Calculated properties

formula, symmetry, method, energy of formation [eV/atom]
Li6TiSi, Pmmn, r²SCAN, -0.18